Computed values

formula; case; functional; remark; ionisation energy (from the bulk band edge, polarization's positive face) [eV]; ionisation energy (from the bulk band edge, polarization's negative face) [eV]
unsupported 8-cation-layer (101) slab cleaved from ferroelectric o-ZrO2 (Pca21); polar axis c, in-plane lattice relaxed, with areas as cut, with 1 × (OH⁻ added on the positive face and H⁺ added on the negative face) per 37 Å² cell; one-shot HSE06 on r²SCAN+rVV10 orbitals and geometries; "this method missed its lab check; sensitive to the arrangement of H; the k-mesh can miss a band edge"; 6.94; 7.02
unsupported 5-cation-layer (111) slab cleaved from ferroelectric o-HfO2 (Pca21); polar axis: c, adsorbed H2O: 1 per face, cell area: 45 Å²; one-shot HSE06 on r²SCAN+rVV10 orbitals and geometries; "this method missed its lab check; sensitive to the arrangement of H; the k-mesh can miss a band edge"; 7.05; 9.10